Simulation summary

HfO₂:Sc (Pca2₁, 6.25% cation-site substitution, 1.56% of O sites vacant for charge balance) ((001) film, equibiaxial strain -1%, one SQS realization, cell contents Hf₃₀Sc₂O₆₃) was studied in DFT-r2SCAN (remark: not checked against measurements), where its lattice parameter a equals 5.188 Å, its b-axis length equals 4.980 Å and its cell length c equals 5.102 Å. Within DFT-PBEsol, ZrO₂:Ga (Pca2₁, 6.25% cation-site substitution, 1.56% of O sites vacant for charge balance) ((111) film, equibiaxial strain +1%, one SQS realization, cell contents Zr₃₀Ga₂O₆₃) (remark: not checked against measurements) is found to have a lattice parameter a of 5.274 Å, a b-axis length of 5.053 Å and a cell length c of 5.075 Å.